Calculated properties

WC gives YSc2AlO6 (R3) (remark: doubtful: it includes the strain energy of another functional's geometry) an energy of mixing from YSc3O6 and YAl3O6 in the R-3 structure of 10.33 meV/atom.